First-principles data

Calculations on cubic MnNiRhSn (space group F-43m) with r2SCAN meta-GGA yield a manganese 3d occupation number per atom of 5.5, a centre of gravity of the occupied Mn 3d states with respect to the Fermi energy of -3.19 eV, a nickel 3d occupation number per atom of 8.9, a centre of gravity of the occupied Ni 3d states with respect to the Fermi energy of -2.25 eV, a rhodium 4d occupation number per atom of 8.6 and a centre of gravity of the occupied Rh 4d states with respect to the Fermi energy of -3.02 eV.
Calculations on orthorhombic PtCuZn (space group Imm2) with r2SCAN meta-GGA yield a DOS at the Fermi level (SOC included) of 0.29 per eV per atom and a cohesive energy including spin-orbit coupling of 3.85 eV/atom.
With r2SCAN+rVV10, we obtain for monoclinic RbYTiS4 (space group P21/m) an energy above the hull (EAH) of 40 meV/atom, a cohesion energy of 5.06 eV/atom and a density ρ of 3.13 g/cm3.
Calculations on orthorhombic CaPdGa4 (space group Pmma) with r2SCAN meta-GGA yield an optical reflectivity R at 450 nm of 68 %, an optical reflectivity R at 550 nm of 68 %, an optical reflectivity R at 633 nm of 67 % and an optical reflectivity R at 650 nm of 67 %.
Calculations on tetragonal VMoRu (space group P4/nmm) with r2SCAN meta-GGA yield a shortest V–Ru bond length of 2.51 Å and a Mo–Mo nearest-neighbor distance of 2.64 Å.
Calculations on B19 MoRh with r2SCAN meta-GGA yield a molybdenum 4d density of states at the Fermi energy per eV per molybdenum atom of 0.84 and a rhodium 4d density of states at the Fermi energy per eV per rhodium atom of 0.46.
With r2SCAN+rVV10, we obtain for monoclinic K3CePu2S6 (space group C2/m) a magnitude of the Ce spin magnetic moment with spin-orbit coupling of 1.00 Bohr magnetons, a magnitude of the Pu spin magnetic moment with spin-orbit coupling of 4.55 Bohr magnetons and a net spin magnetic moment including spin–orbit interaction of 10.68 μB per formula unit.
Calculations on monoclinic C6H8N2O2S2 (space group P21/c) with r2SCAN+rVV10 yield a shortest C–H bond length of 1.09 Å, a shortest C–N bond length of 1.29 Å, a C–C nearest-neighbor distance of 1.36 Å, a shortest O–S bond length of 1.44 Å and a shortest C–S bond length of 1.72 Å.
Calculations on RaSrGa4O8 (space group Imm2) with r2SCAN meta-GGA yield a gallium 4s occupation number per atom of 0.5, a centre of gravity of the occupied Ga 4s states with respect to the top of the valence band of -4.92 eV, a gallium 4p occupation number per atom of 0.8, a centre of gravity of the occupied Ga 4p states with respect to the top of the valence band of -2.82 eV, an oxygen 2p occupation number per atom of 5.1 and a centre of gravity of the occupied O 2p states with respect to the top of the valence band of -1.46 eV.
With r2SCAN+rVV10, we obtain for monoclinic C2H8CoMoN2O4 (space group P21/c) a nitrogen 2p occupation number per atom of 4.1, a centre of gravity of the occupied N 2p states with respect to the top of the valence band of -6.32 eV, a hydrogen 1s occupation number per atom of 0.6, a centre of gravity of the occupied H 1s states with respect to the top of the valence band of -7.04 eV, a cobalt 3d occupation number per atom of 7.2 and a centre of gravity of the occupied Co 3d states with respect to the top of the valence band of -1.99 eV.
Calculations on rhombohedral Ba3Cr2S6 (space group R-3c) with r2SCAN meta-GGA yield an electron effective mass m_n* (density of states) of 4.9 m_0, an effective DOS N_c (T = 300 K) of 2.7e+20 per cm³, an E(next same-spin CB) − E(lowest CB) of 0.00 eV, an energy separation to the opposite-spin conduction band minimum of 0.46 eV, an effective mass of holes of 2.0 m_0 and a valence-band density-of-states effective mass of 2.0 m_0.
Calculations on HfZnGa6 (space group P4/mmm) with r2SCAN meta-GGA yield a Drude plasma energy ħΩ_p of 5.86 eV, a root-mean-square Fermi velocity of 8.07 ×10⁵ m/s, a bulk resistivity × electron mean free path of 12.3 ×10⁻¹⁶ Ω m², a minimum plasma energy ħω_p of 5.51 eV, a max. plasma freq. of 6.50 eV and an electrical resistivity times electron mean free path (ρ·λ) for transport along the best axis of 10.2 ×10⁻¹⁶ Ω m².
Calculations on cubic SrCu3Zr4O12 (space group Im-3) with r2SCAN meta-GGA yield a computed band gap E_g of 1.55 eV.
With r2SCAN meta-GGA, we obtain for tetragonal LaCoAuGe2 (space group I-4m2) a modulus of rigidity of 59.0 GPa, a Young's modulus of 149 GPa, a Poisson coefficient of 0.26, a density ρ of 9.30 g/cm3, a B of 103 GPa and an A_U of 0.20.
Calculations on double perovskite LiLa2TaO6 with r2SCAN meta-GGA yield a Li-site V_zz of -0.038 ×10²¹ V/m², a η_Q(Li) of 0.55, a magnitude of C_Q(Li) of 0.036 MHz, a highest-frequency Li NQR line of 0.019 MHz, a La-site V_zz of -11.7 ×10²¹ V/m² and a η_Q(La) of 0.26.
Calculations on VPd2Pt6 (space group C2/m) with r2SCAN meta-GGA yield a DOS at the Fermi level (SOC included) of 1.01 per eV per atom.